Computed values

Within hybrid DFT (HSE06), interstitial C near the interface of SiO2 on the polar faces of 4H-SiC (model 3) (5.0 Å into the amorphous SiO2 from interface 2, the C face, (000-1), of 4H-SiC against SiO2, bonded to 1 O + 1 Si at charge +2, bonded to 1 O + 2 Si at charge -2) (remark: one site in one model; a metastable level; includes a wider rearrangement of the stack; not converged with the cell's size; this method missed its lab check) is found to have a trap energy E$_{T}$ − E$_{V}$ for the +2/+1 transition, with E$_{V}$ of 4H-SiC of 0.38 eV, an E$_{C}$ − E(+2/+1) for 4H-SiC of 2.76 eV, a thermodynamic transition level ε(+2/+1) relative to the valence band maximum of amorphous SiO$_{2}$ of 2.88 eV and an energy from the +2/+1 transition level up to the amorphous SiO$_{2}$ CBM of 4.60 eV.